DFT results

Crystal  System  Theory  Remark  Reaction energy of the ligand's uptake [eV]
SnF4(001)  reaction Sn(OCH3)* + F* + CH3OH(g) → Sn(OCH3)2* + HF(g) at a top Sn atom (originally bonded to 6 F), 1.65 nm² cell  rev-vdW-DF2//r²SCAN+rVV10  not checked against measurements  0.05
delta-ZnCl2 (100)  reaction Zn(PEt3)* + PEt3(g) → Zn(PEt3)2* at a top Zn atom (originally bonded to 4 Cl), 1.82 nm² cell  HSE06-D3(BJ)//r²SCAN+rVV10  not checked against measurements  -0.92
β-ZrF4 (-111) surface  reaction Zr(C2H5)3* + F* + C2H6(g) → Zr(C2H5)4* + HF(g) at a top Zr atom (originally bonded to 6 F), 1.80 nm² cell  HSE06-D3(BJ)//r²SCAN+rVV10  not checked against measurements  2.66
6-fold site of α-AlF3(01-12)  reaction Al(OH)* + F* + H2O(g) → Al(OH)2* + HF(g) at a top Al atom (originally bonded to 6 F), 1.92 nm² cell  ωB97M-V//r²SCAN+rVV10  not checked against measurements  0.11